First-principles data

Within hybrid DFT (HSE06), trigonal KCeMgBr₆ (P-31c) is found to have a maximum magnitude of the atomic-sphere moment μ(Ce) of 0.99 Bohr magnetons.
Within DFT (r2SCAN), trigonal Tl₃PbCd₂F₉ (P-3m1) is found to have a first-neighbor distance r(Cd–F) of 2.17 angstrom, a first-neighbor distance r(Pb–F) of 2.41 angstrom and a first-neighbor distance r(Tl–F) of 2.84 angstrom.
Within DFT (r2SCAN), tetragonal YCo₂Ga₂B (P4/mmm) is found to have a local magnetic moment on Y of 0.06 Bohr magnetons, a local magnetic moment on Co of 0.85 Bohr magnetons and a local magnetic moment on B of -0.04 Bohr magnetons.
Within DFT (r2SCAN), cubic Ba₂InReO₆ (Fm-3m) is found to have an absorptive part of the interband relative permittivity at 0.5 eV of 1.1, an absorptive part of the interband relative permittivity at 0.75 eV of 0.09, an absorptive part of the interband relative permittivity at 1 eV of 0.00, an absorptive part of the interband relative permittivity at 1.25 eV of 0.00, an absorptive part of the interband relative permittivity at 1.5 eV of 0.00 and an absorptive part of the interband relative permittivity at 2 eV of 0.01.
Within DFT (r2SCAN), Ag2Au3In2 (C2/m) is found to have an absorptive part of the interband relative permittivity at 3 eV of 4.9 and an absorptive part of the interband relative permittivity at 5 eV of 4.0.
monoclinic ZrTi₂Ga (P2/m) was studied in DFT (r2SCAN), where its electric field gradient V_zz at Zr equals -2.71 ×10²¹ V/m², its asymmetry parameter of the electric field gradient at Zr equals 0.32, its Zr quadrupolar coupling magnitude equals 11.5 MHz, its position of the highest-frequency peak in the zirconium NQR spectrum equals 3.39 MHz, its electric field gradient V_zz at Ga equals 6.10 ×10²¹ V/m² and its asymmetry parameter of the electric field gradient at Ga equals 0.29.
monoclinic Sr₃CaRh (C2/m) was studied in DFT (r2SCAN), where its elastic constant C11 equals 39.4 GPa, its elastic constant C12 equals 12.2 GPa, its elastic constant C13 equals 11.3 GPa, its elastic constant C22 equals 38.2 GPa, its elastic constant C23 equals 11.6 GPa and its elastic constant C33 equals 37.7 GPa.
Within r²SCAN+rVV10, triclinic C₁₆H₁₃FO₃S (P-1) is found to have an electron effective mass for density of states calculations of 7.9 m_e, an electron effective density of states (Nc) at 300 K of 5.6e+20 cm^-3, an energy offset of the second conduction band from the first of 0.06 eV, a valence-band hole effective mass of 16 m_e, a hole DOS effective mass of 9.0 m_e and a VB effective density of states at 300 K of 6.8e+20 cm^-3.
Within DFT (r2SCAN), rhombohedral ordered Sc₂RhIn₀.₅Ga₀.₅ (R-3m) is found to have a first-neighbor distance r(Sc–Ga) of 2.80 angstrom, a first-neighbor distance r(Sc–Rh) of 2.84 angstrom and a first-neighbor distance r(Sc–In) of 2.92 angstrom.
Within r²SCAN+rVV10, triclinic C₂₂H₂₄N₄O₄Zn (P-1) is found to have a N 2p electron count per atom (filled states) of 3.4, an occupied N 2p band center relative to the valence band maximum of -4.40 eV, a H 1s electron count per atom (filled states) of 0.7, an occupied H 1s band center relative to the valence band maximum of -5.74 eV, a Zn 3d electron count per atom (filled states) of 10 and an occupied Zn 3d band center relative to the valence band maximum of -4.18 eV.
Y3Ir8Zn (R3m) was studied in DFT (r2SCAN), where its formation energy equals -0.6 eV atom⁻¹.
Within DFT (r2SCAN), monoclinic Rb₂Li₂PdO₄ (C2/m) is found to have a first-neighbor distance r(Li–O) of 1.83 angstrom, a first-neighbor distance r(Pd–O) of 2.08 angstrom and a first-neighbor distance r(Rb–O) of 2.81 angstrom.
Within r²SCAN+rVV10, tetragonal NaPdPSe₄ (I4/mcm) is found to have an electric field gradient V_zz at Na of 0.163 ×10²¹ V/m², an asymmetry parameter of the electric field gradient at Na of 0.00, a Na quadrupolar coupling magnitude of 0.411 MHz, a position of the highest-frequency peak in the sodium NQR spectrum of 0.205 MHz, an electric field gradient V_zz at P of -1.13 ×10²¹ V/m² and an asymmetry parameter of the electric field gradient at P of 0.00.
Within DFT (r2SCAN), Ti5MnRh4 (P4/mmm) is found to have a first-neighbor distance r(Ti–Mn) of 2.55 angstrom and a first-neighbor distance r(Ti–Rh) of 2.62 angstrom.
orthorhombic Ba₆Ag₅Bi (Immm) was studied in DFT (r2SCAN), where its bare plasma frequency ω_pl equals 2.48 eV, its root-mean-square Fermi velocity equals 3.27 ×10⁵ m/s, its product of resistivity and mean free path equals 28.5 ×10⁻¹⁶ Ω m², its smallest principal plasma frequency equals 2.14 eV, its max. plasma freq. equals 2.68 eV and its ρλ product along the best axis equals 23.6 ×10⁻¹⁶ Ω m².
Within r²SCAN+rVV10, orthorhombic K₂Ag₂GeSe₄ (Fddd) is found to have a shear modulus of 11.3 GPa, a Young modulus of 29.8 GPa, a Poisson's ratio of 0.32, a ρ of 4.63 g/cm^3, a bulk modulus of 26.9 GPa and a Ranganathan–Ostoja-Starzewski anisotropy index of 0.44. In experiments on K2Ag2GeSe4 (orthorhombic), the density is 4.56 g/cm³ (X-ray density).
Within DFT (r2SCAN), CrGa2Al8 (C2/m) is found to have a shortest Al–Al distance of 2.73 angstrom, a first-neighbor distance r(Cr–Al) of 2.74 angstrom and a first-neighbor distance r(Ga–Al) of 2.74 angstrom.
Within r²SCAN+rVV10, orthorhombic La₃HfAs₄ (Cmmm) is found to have a volume-normalized absorption cross section of a small nanosphere in water (400–700 nm) of 11 μm²/μm³ and a volume-normalized absorption cross section of a small nanosphere in water (700–1350 nm) of 4.5 μm²/μm³.
Within r²SCAN+rVV10 shifted to the HSE06 gap, triclinic C₂₈H₂₂N₂O₁₈Sm₂ (P-1) is found to have a RI (long-wavelength limit) of 1.81, an optical permittivity ε_opt of 3.27, a refractive index at 589 nm of 1.86, a zero-frequency electronic birefringence Δn(0) of 0.332, a birefringence at 589 nm of 0.402 and an Abbe value of 18.
Within hybrid DFT (HSE06), monoclinic C₈H₁₀N₂O₃ (Cc) is found to have a calculated band gap E_g of 3.6 eV.
Within DFT (r2SCAN), hexagonal Hf₄AlC₂O (P-6m2) is found to have a bare plasma frequency ω_pl of 2.99 eV, a root-mean-square Fermi velocity of 4.13 ×10⁵ m/s, a product of resistivity and mean free path of 24.3 ×10⁻¹⁶ Ω m², a smallest principal plasma frequency of 2.09 eV, a max. plasma freq. of 3.35 eV and a ρλ product along the best axis of 19.6 ×10⁻¹⁶ Ω m².
Within r²SCAN+rVV10, cubic Na₆CaBr₈ (Fm-3m) is found to have an atomic volume of 27 Å^3/atom.
Within r²SCAN+rVV10, monoclinic C₄H₈Cl₂CuN₂O₄ (C2/c) is found to have a pressure coefficient of the band gap dE_g/dP of -32.7 meV/GPa, a calculated V(dE_g/dV) of 0.76 eV, a calculated hydrostatic deformation potential of the lowest direct gap (dE/d ln V) of 0.75 eV, a log-log slope of magnetic moment versus volume of 0.00 and a bulk modulus of 23.3 GPa.
Within DFT (r2SCAN), tetragonal ScZnAl₂ (P4/mmm) is found to have a Sc 3d electron count per atom (filled states) of 2.3, a DOS-weighted average of E − E_F over occupied Sc 3d states of -1.80 eV, a Zn 3d electron count per atom (filled states) of 9.9, a DOS-weighted average of E − E_F over occupied Zn 3d states of -7.45 eV, an Al 3p electron count per atom (filled states) of 2.5 and a DOS-weighted average of E − E_F over occupied Al 3p states of -3.20 eV.